tetragonal CoTe (cobalt(II) telluride) (P4/nmm), bromine replacing tellurium, 1-in-16 replacement by rVV10 -> energy of substitution 0.27 eV
wolframite-type gallium tantalate, nickel replacing tantalum, 1-in-4 replacement by HSE06 (remark: doubtful: it includes the strain energy of another functional's geometry) -> energy of substitution 11.07 eV
tetragonal AlGa$_3$P$_4$ (I$\bar{4}$2m), tin replacing phosphorus, 1-in-16 replacement by r²SCAN -> energy of substitution 2.53 eV
tetragonal CoIrMn$_2$Ti$_2$Ge$_2$ (P$\bar{4}$m2), iron replacing cobalt, 1-in-4 replacement by r2SCAN+rVV10 (remark: doubtful: it includes the strain energy of another functional's geometry) -> energy of substitution 0.39 eV
tetragonal BiHfMg (I4/mmm), molybdenum replacing hafnium, 1-in-10 replacement by PBEsol -> energy of substitution 1.29 eV
ramsdellite titania (Pnma), manganese replacing titanium, 1-in-16 replacement by r2SCAN+rVV10 -> energy of substitution 3.98 eV
rhombohedral Ta$_5$TiC$_3$ (R3), niobium replacing tantalum (site 2 of 3), 1-in-20 replacement by r²SCAN -> energy of substitution 0.19 eV
tetragonal Ga$_2$Ti$_6$C (P4/mmm), tantalum replacing titanium (12-fold site), 1-in-24 replacement by r²SCAN -> energy of substitution 0.26 eV
tetragonal FeCs$_3$Br$_5$ (I4/mcm), chlorine replacing bromine (next to 1 Fe), 1-in-20 replacement by PET-OMat-S (machine-learned potential) -> energy of substitution -0.48 eV
orthorhombic Ga$_2$Mg$_5$Ca (Immm), germanium replacing gallium, 1-in-6 replacement by LDA (remark: doubtful: it includes the strain energy of another functional's geometry) -> energy of substitution -0.36 eV
wurtzite-stannite HgCu$_2$SiS$_4$, gold replacing silicon, 1-in-4 replacement by rMS-RPBEl (remark: doubtful: it includes the strain energy of another functional's geometry) -> energy of substitution 3.14 eV
trigonal AlGa$_2$Sb$_3$ (P31m), tellurium replacing antimony (next to 4 Ga), 1-in-18 replacement by r²SCAN (remark: doubtful) -> energy of substitution 0.36 eV
orthorhombic CuYSrSe$_3$ (Cmcm), zinc replacing copper, 1-in-6 replacement by PBEsol -> energy of substitution 0.56 eV
monoclinic LuLa$_3$O$_6$ (Pm), nitrogen replacing oxygen (site 1 of 6), 1-in-18 replacement by r2SCAN+D4 -> energy of substitution 5.44 eV
fluorite-type purple gold, germanium replacing aluminum, 1-in-16 replacement by PBEsol+D3 -> energy of substitution 0.67 eV
rhombohedral TaBiBa$_2$O$_6$, ruthenium replacing tantalum, 1-in-4 replacement by SevenNet-0 (machine-learned potential) -> energy of substitution 7.28 eV
tetragonal Al$_5$AsSb$_4$ (I$\bar{4}$), bismuth replacing antimony, 1-in-16 replacement by HSE06 -> energy of substitution 0.56 eV
w-indium(III) nitride, fluorine replacing nitrogen, 1-in-18 replacement by WC (remark: doubtful: it includes the strain energy of another functional's geometry) -> energy of substitution -1.70 eV
Cu2ZnSiS4 (Pmn21), I substituting for S (site 2 of 3), 1 in 16 by r²SCAN -> energy of substitution 2.95 eV
monoclinic Ga$_2$In$_3$N$_5$ (Cm), silicon replacing nitrogen (site 2 of 5), 1-in-15 replacement by r²SCAN -> energy of substitution 3.85 eV
monoclinic PtTe$_2$ (platinum ditelluride) (C2/m), gallium replacing platinum, 1-in-12 replacement by vdW-DF2 (remark: doubtful: it includes the strain energy of another functional's geometry) -> energy of substitution 0.37 eV
orthorhombic In$_3$Zn$_4$Sr$_2$Ge (C222), gold replacing zinc (site 2 of 3), 1-in-12 replacement by PBEsol -> energy of substitution -0.48 eV
orthorhombic Rh$_3$Ir$_5$ (Cmmm), silver replacing rhodium (next to 10 Ir and 2 Rh), 1-in-12 replacement by PET-OMAD-S (machine-learned potential) -> energy of substitution 1.48 eV
AuO (I41/a), N substituting for O, 1 in 16 by HSE06 -> energy of substitution 2.45 eV
trigonal Al$_5$InAs$_2$Sb$_4$ (P3m1), selenium replacing antimony (site 3 of 4), 1-in-12 replacement by PET-OMAD-S+D3(BJ) (machine-learned potential) -> energy of substitution -0.88 eV
tetragonal Au$_2$Nb$_3$ (I4/mmm), tin replacing gold, 1-in-10 replacement by PET-MAD-S 1.6 (machine-learned potential) -> energy of substitution 0.51 eV
tetragonal NiRuCa$_2$Ge$_2$ (P$\bar{4}$m2), iron replacing ruthenium, 1-in-4 replacement by vdW-DF2 (remark: doubtful: it includes the strain energy of another functional's geometry) -> energy of substitution 0.38 eV
monoclinic GaAlCl$_4$ (gallium(I) tetrachloroaluminate) (P2$_1$/c), selenium replacing chlorine (site 2 of 4), 1-in-16 replacement by SevenNet-0 (machine-learned potential) (remark: doubtful: it includes the strain energy of another functional's geometry) -> energy of substitution 2.10 eV
trigonal Nb$_6$CN$_2$ (P312), fluorine replacing nitrogen (site 2 of 2), 1-in-6 replacement by PBEsol -> energy of substitution 2.11 eV
monoclinic Sc$_5$S$_7$ (C2/m), selenium replacing sulfur (site 4 of 4), 1-in-21 replacement by HSE06 (remark: doubtful: it includes the strain energy of another functional's geometry) -> energy of substitution 0.50 eV
Ga5As3Sb2 (Cm), Te substituting for Sb, 1 in 6 by PET-MAD-S 1.6 (machine-learned potential) -> energy of substitution -0.14 eV
HfTiAsP (P63mc), Se substituting for P, 1 in 8 by HSE06 -> energy of substitution 0.77 eV